First-principles data

MoWNb2Se8 in P-6m2, neutral tungsten-on-niobium antisite defect, 36 atoms per supercell, pure elements as reference by r2SCAN+D3(BJ) → E_f 1.06 eV